Simulation summary

* delta-Al₃Ni₂, (101̄0) surface plane, 7.0 Å thin film: GGA-PBE vacuum work function 4.53 eV
* rhombohedral AlGaPSb in No. 160: PET-OMat-S (machine-learned potential) C44 28.68 GPa, Poisson's ratio (Voigt–Reuss–Hill average) 0.266, empirical Vickers hardness estimate 4.680 GPa, isotropic aggregate V_P 4.897 km/s, shear sound speed (polycrystalline) 2.763 km/s, Debye temperature (elastic) 310.9 K
* orthorhombic MnSiN₂ in No. 33: LDA maximum site-projected spin moment 4.395 μ_B
* Pd2GeSi in Pmn21, (100) surface, 3.5 Å film: rev-vdW-DF2 vacuum work function 4.93 eV
* trigonal MoWS₃Se in No. 156, niobium dopant on a molybdenum site (Nb_Mo), 1 in every 4 substituted: PET-OMat-S (machine-learned potential) (remark: doubtful: it includes the strain energy of another functional's geometry) energy of substitution -0.35 eV
* monoclinic AuLiI₄ in No. 14, atomically thin sheet, layer count 1: PBEsol+D3 E_vac − E_VBM 5.98 eV
* AlInPAs in Cm: PET-MAD-S 1.6 (machine-learned potential) V/N 24.3 Å³ per atom
* spinel Cr₂CdS₄: r²SCAN cell parameter a 10.28 angstrom [expt.: a = 10.19 Å (spinel)]